Computed values

Crystal; Case; Theory; Remark; Result
single gas-phase pair of neutral Sc and Pb atoms; lowest electronic state found, relative to the separate atoms; scalar-relativistic ωB97M-V; not checked against measurements; "interatomic potential at 0.7 Å 763.5 eV; interatomic potential at 0.8 Å 462.8 eV; interatomic potential at 0.9 Å 293.3 eV"
Σ35 (513)[11-2] symmetric tilt grain boundary in rock-salt TiC; -; RPBE; not checked against measurements; ideal work of separation 3.31 J/m^2
glassy InGaZnO4; "H atom (neighbours Ga at 1.62 Å (which has 3 O), Ga at 1.88 Å (3 O); nearest O at 2.63 and 2.64 Å; H at 2.26 Å) at an O vacancy holding two H (charge 0; as two H on metals; the missing O was bonded to 2 Ga and 1 Zn; nearest metals Ga at 1.7 Å, Ga at 1.9 Å, Zn at 2.0 Å, Zn at 3.8 Å and In at 3.9 Å)"; HSE06 on r²SCAN geometries; "such values missed their lab check, which had only other elements; a learned potential made the glass"; "quadrupolar coupling C_Q(²H) 0.074 MHz; η (EFG) 0.26"
reaction Mo(NH3)(Cp)* → Mo(NH2)(Cp)* + H* on Mo/N-terminated β-Mo2N(001); -; harmonic transition-state theory on r²SCAN+rVV10//rev-vdW-DF2; the same calculation in rev-vdW-DF2 missed its lab check on barriers; "log10(k1/s⁻¹), forward step, T = 200 °C 12.3; log10(k1/s⁻¹), forward step, T = 300 °C 12.3; log10(k1/s⁻¹), forward step, T = 400 °C 12.4; log₁₀(k_−1/s⁻¹), reverse step, per site with θ = 1 for each reacting adsorbate, T = 300 °C -1.3"
In(CH3)3 on bare Cu(111); coverage 1.14 per nm², reacted: split into InCH3 (on Cu) and 2 × CH3 (on Cu), 2 In-C bonds opened; rev-vdW-DF2; "the same calculation in r2SCAN+rVV10 missed its lab check; other products may be lower"; E_ads for reactive adsorption from the gas phase (negative if exothermic) -1.38 eV
SiClI2(ads) → SiClI(ads) + I(ads) on Si-terminated IrSi(011) (axes b < a < c); -; optB88-vdW//rev-vdW-DF2; the same calculation in rev-vdW-DF2 missed its lab check; activation energy (Ea) relative to the adsorbed reactant state 0.02 eV
substitutional N at a top-layer Si site of the Si-terminated PtSi(011) surface; axes b < a < c, N relaxes off the site; r²SCAN+rVV10 on rescaled rev-vdW-DF2 geometries; "the same calculation in rev-vdW-DF2 missed its lab check on pure metals; reference state: a whole plane shifted sideways, so it may depend on the slab's size"; segregation energy E_seg with respect to the same type of site at a depth of 5.1 Å (negative if this site is favoured) -0.46 eV
2H-WS2; pair made of H in an interstitial position and H in an interstitial position (H_i–H_i), 2H polytype, at the measured lattice, charge 0, C2h symmetry, local vibrational mode: the highest of 5, mainly a stretch of H-H; r2SCAN meta-GGA; -; "harmonic isotopic wavenumber shift for H → D substitution at both H sites of the defect -1213.4 cm^-1; harmonic H/D frequency ratio with both H atoms of the defect replaced by D 1.414"
gaseous W(CO)2(NH3)⁺; quartet, cation of: amminedicarbonyltungsten; ωB97X-D3(BJ); -; "net Hirshfeld charge on the W atom 0.52 e; Hirshfeld q_min(CO ligand) 0.04 e; highest sum of the C and O Hirshfeld charges within one carbonyl ligand 0.06 e; Hirshfeld charge of the ammine ligand 0.38 e; Hirshfeld spin population ρ_spin(W) 2.57; minimum stockholder (Hirshfeld) spin population summed over C and O of one carbonyl ligand 0.19"
gas-phase dissociative ionization e⁻ + BEtCl → BCl⁺ + C2H5 + 2 e⁻; -; CCSD(T)//ωB97X-D3(BJ); not checked against measurements; thermochemical reaction threshold ΔE(0 K) 12.47 eV
aqueous conversion of [Ru(C6H5O3)(H2O)4]²⁺ (octahedral, doublet, ligand bound by 1 carbonyl O and 1 phenolic O) to [Ru(C6H6O3)(OH)(H2O)4]²⁺ (octahedral, doublet, ligand bound by 1 phenolic O, protonated at carbonyl O); "balanced by liquid water; ligand, in any protonation state: maltolate"; r²SCAN-D4/SMD//B3LYP-D4 with no outer waters; not checked against measurements; change in standard Gibbs free energy at 25 °C 31.9 kJ mol⁻¹
gas-phase reaction BiH2(nPr) → BiH2 + nPr; -; PBE0-D3(BJ); -; "reactant Bi-C distance to the leaving group 2.261 Å; total bond order to the leaving ligand (Wiberg-Mayer analysis) 0.95; relaxed force constant of the breaking bond 173 N/m; net Bader charge on the leaving group in the reactant -0.26 e; electronic dissociation energy with fragments kept at their geometries in the reactant 240 kJ mol⁻¹"